First-principles data

DFT-HSE06 gives a (100)-oriented orthorhombic CrYO3 surface (terminated by 2 O over Y, from the bulk band edges) an ionization energy of 6.4 eV.

r2SCAN with HSE06 band edges gives an oxygen-for-phosphorus substitution (O_P) in tetragonal SnZn2SiP4 (I-4) (remark: further charges may be stable) a transition level above valence band (+1/-1) of 1.10 eV and a transition level below conduction band (+1/-1) of 0.85 eV.

r2SCAN+rVV10 gives the (001) surface of C4H16Ga2MnN4S4 (C2/c) (ending in half a plane of S over 2 H) a mean surface energy of 0.52 J/m², a filled surface states above valence top of 0.11 eV and a mean tensile surface stress averaged over directions of 0.0 N/m.

DFT-HSE06 gives cobalt interstitial migration in cubic Al5Y3O12 (Ia-3d) (garnet, charge state 0, unpaired electrons: 1) a migration barrier (in all three dimensions) of 0.37 eV.